Calculated properties

As vacancy complexed with 2 H near the Al2O3/As-terminated GaAs(001) heterointerface, 0.7 Å beneath the top (001) surface of GaAs, As-terminated, in contact with Al2O3, interface 1 by HSE06 hybrid DFT (remark: one site in one model; this method missed its lab check) → isotropic hyperfine coupling constant A_iso of the 69Ga nucleus with the most spin density, charge state 0 1775.0 MHz
As vacancy near the interface of In0.5Al0.5As strained in-plane to the In0.5Ga0.5As(001) lattice, 9.5 Å into In0.5Ga0.5As from interface no. 2, site having 2 Ga and 2 In atoms as bonding partners by HSE06 hybrid DFT (remark: one site in one model; this method missed its lab check) → isotropic hyperfine coupling constant A_iso of the 69Ga nucleus with the most spin density, charge state -2 813.8 MHz
nitrogen vacancy near the interface of (1-100)-oriented GaN with SiO2, 0.5 Å into GaN from interface no. 1, site having 3 Ga and 1 Si atoms as bonding partners by HSE06 hybrid DFT (remark: one site in one model; this method missed its lab check) → isotropic hyperfine coupling constant A_iso of the 69Ga nucleus with the most spin density, charge state -2 2473.3 MHz
threefold-coordinated Ga with a dangling bond, bonded to two Sb and one O, near the interface of Al2O3 on the Ga-terminated GaSb(001) surface, 0.0 Å beneath interface 1 in GaSb, upper cation-terminated (001) GaSb–Al2O3 interface by HSE06 hybrid DFT (remark: one site in one model; this method missed its lab check) → isotropic hyperfine coupling constant A_iso of the 69Ga nucleus with the most spin density, charge state 0 3063.1 MHz